Calculations on a sheet of SnMgO₂ (uniaxially strained by +1.5% along a shortest lattice vector) with HSEsol yield a theoretical energy band gap of 3.28 eV.

With LDA, we obtain for ordered W₀.₂₅Mo₀.₇₅N (#186) (-1% (0001) biaxial strain) a theoretical energy band gap of 0.00 eV.

Calculations on LaCo₃B₄O₁₂ (#155) (+3% (0001) biaxial strain) with LDA+U yield a theoretical energy band gap of 1.85 eV.

With HSEsol, we obtain for ZnCl2 (R-3m) a theoretical energy band gap of 5.33 eV.